Computed values

NaMg2InS4 (I-42m) by PET-OMAD-S (machine-learned potential) → C44 20.52 GPa, highest Γ-point phonon frequency of the simulation cell 333.4 cm-1, VRH Poisson's ratio 0.371, polycrystalline longitudinal elastic wave velocity v_l 4.895 km s⁻¹, speed of sound (shear waves, polycrystal) 2.218 km s⁻¹, θ_D from the mean sound velocity 256.8 K
Y2CuIn (Fm-3m) by HISS → C44 46.62 GPa, VRH Poisson's ratio 0.253, polycrystalline longitudinal elastic wave velocity v_l 4.436 km s⁻¹, speed of sound (shear waves, polycrystal) 2.551 km s⁻¹, θ_D from the mean sound velocity 290.8 K
FrLuTe2 (P6_3/mmc) by PET-MAD-S 1.6 (machine-learned potential) → C44 15.11 GPa, VRH Poisson's ratio 0.246, polycrystalline longitudinal elastic wave velocity v_l 2.669 km s⁻¹, speed of sound (shear waves, polycrystal) 1.550 km s⁻¹, θ_D from the mean sound velocity 151.2 K
MgGa2S4 (P-42m) by PET-OMat-S (machine-learned potential) → C44 18.54 GPa, VRH Poisson's ratio 0.313, polycrystalline longitudinal elastic wave velocity v_l 4.789 km s⁻¹, speed of sound (shear waves, polycrystal) 2.500 km s⁻¹, θ_D from the mean sound velocity 294.9 K